With r2SCAN+rVV10, we obtain for Sr2BiAlSe5 (strontium bismuth aluminum selenide) [#36] (temp. 300 K) an ω at 50% κph accumulation of 34 cm^-1 and an ω at 90% κph accumulation of 125 cm^-1.
With r2SCAN, we obtain for CuAu2F8 (copper gold fluoride) [#14] (temp. 300 K) an ω at 50% κph accumulation of 37 cm^-1 and an ω at 90% κph accumulation of 98 cm^-1.
With r2SCAN+rVV10, we obtain for NaNdSe2 (sodium neodymium selenide) [#166] (temp. 300 K) an ω at 50% κph accumulation of 66 cm^-1 and an ω at 90% κph accumulation of 133 cm^-1.
With r2SCAN+rVV10, we obtain for Ba5PtSe4 (barium platinum selenide) [#139] (temp. 300 K) an ω at 50% κph accumulation of 52 cm^-1 and an ω at 90% κph accumulation of 97 cm^-1.